{"formula": "Be/Zr co-substituted wurtzite AlN with cation-site fractions of 8.33% Be and 8.33% Zr", "case": "stress-free, one quasi-random Al40Be4Zr4N48 cell", "xc": "HSE06 on r2SCAN+rVV10 geometries", "remark": "this method missed its lab check", "theoretical Eg (counting any defect levels) [eV]": 3.8}
{"formula": "wurtzite ZnO with Li on 16.7% of the cation sites and In on 16.7% of the cation sites", "case": "stress-free, one quasi-random Zn32Li8In8O48 cell", "xc": "HSE06 on r2SCAN+rVV10 geometries", "remark": "this method missed its lab check", "theoretical Eg (counting any defect levels) [eV]": 1.9}
{"formula": "polar o-Hf0.25Zr0.75O2 with 6.25% of the cations replaced by Ca and 3.12% of the O sites left vacant as compensation", "case": "stress-free, one quasi-random Zr23Hf7Ca2O62 cell, lowest unconstrained path found for polarization reversal in 32 formula units", "xc": "HSE06 on r2SCAN+rVV10 geometries", "theoretical Eg (at the transition state) [eV]": 5.0}
{"formula": "polar o-Hf0.5Zr0.5O2 with 12.5% of the cations replaced by Sc and 3.12% of the O sites left vacant as compensation", "case": "clamped to the polar phase's (001) plane at -2% biaxial strain, in its own lowest orientation, one quasi-random Hf14Zr14Sc4O62 cell", "xc": "GGA-PBEsol", "remark": "not checked against measurements", "theoretical Eg (counting any defect levels) [eV]": 3.6}